DFT results

According to PBEsol+DMFT, rhombohedral Ru-Co-Ni-Al compound RuCo2Ni2Al5 (R3m, #160) has a maximum dynamically screened moment of a d shell in the paramagnetic state of 0.452 μB, a maximum short-time (τ = 0) d-shell moment of 1.357 μB and a mass enhancement factor of 1.509.
At the PBEsol+DMFT level, MgV2O5 (Cmcm) shows a maximum dynamically screened moment of a d shell in the paramagnetic state of 1.018 μB and a maximum short-time (τ = 0) d-shell moment of 1.593 μB.
At the PBEsol+DMFT level, orthorhombic Mn-Pt compound MnPt7 (Cmmm, #65) shows a maximum dynamically screened moment of a d shell in the paramagnetic state of 3.913 μB and a maximum short-time (τ = 0) d-shell moment of 4.027 μB.
According to PBEsol+DMFT, La2Co3Ga (R-3m) has a maximum dynamically screened moment of a d shell in the paramagnetic state of 0.211 μB, a maximum short-time (τ = 0) d-shell moment of 1.449 μB and a mass enhancement factor of 1.442.